Q: What does r2SCAN give for ordered In0.75Ga0.25N [P-4m2]?
A: The unit-cell edge length a is 3.434 Å and the c-axis lattice parameter is 9.806 Å.

Q: What does r2SCAN give for hafnium replacing lanthanum (HfLa) in La2Ru3Ni [R-3m] (site fraction 1/8)?
A: The unit-cell edge length a is 5.301 Å, the c-axis lattice parameter is 13.22 Å, the doped-site bond distance d_avg, averaged over the 16 nearest neighbours is 3.083 Å and the relative change in volume per atom is -1.768 %.

Task: estimate the r2SCAN result for kesterite-type Cu2ZnSnS4.
Answer: unit-cell edge length a 5.416 Å and c-axis lattice parameter 10.82 Å
In experiments on Cu2ZnSnS4 (I-4), a = 5.436 Å (tetragonal).

Q: What does r2SCAN give for silicon replacing aluminum (SiAl) (9-fold site) in La3NiAl5 [P31m] (site fraction 1/15)?
A: The unit-cell edge length a is 7.254 Å, the c-axis lattice parameter is 4.495 Å, the doped-site bond distance d_avg, averaged over the 9 nearest neighbours is 3.050 Å and the relative change in volume per atom is -0.781 %.

Task: estimate the r2SCAN result for nickel replacing cobalt (NiCo) in CoCuF6 [R-3] (site fraction 1/4) (remark: doubtful).
Answer: unit-cell edge length a 4.909 Å, c-axis lattice parameter 13.12 Å, doped-site bond distance d_avg, averaged over the 6 nearest neighbours 1.836 Å and relative change in volume per atom -1.313 %

Q: What does r2SCAN give for YAu2Ga2 [P4/nmm]?
A: The unit-cell edge length a is 4.287 Å, the c-axis lattice parameter is 10.64 Å, the mass density is 10.56 g/cm^3, the mean nearest-neighbor separation is 2.666 Å and the minimum nearest-neighbour distance is 2.456 Å.

Q: What does PBEsol give for a sheet of SnS?
A: The unit-cell edge length a is 4.042 Å, the lattice constant b is 5.733 Å, the mean nearest-neighbor separation is 2.553 Å, the vertical distance between the top and bottom atoms is 2.848 Å and the mean interatomic distance between tin and its 3 nearest neighbouring atoms is 2.710 Å.

Q: What does HSE06 give for selenium replacing bromine (SeBr) in Rb4PbBr6 [R-3c] (Se doping level: 8.33%)?
A: The unit-cell edge length a is 13.50 Å, the c-axis lattice parameter is 16.71 Å, the mean nearest-neighbor distance d_NN of the dopant site is 2.725 Å and the relative change in volume per atom is -0.405 %.